DFT (r2SCAN) gives KNaO (P4/nmm) a static dielectric constant of 12.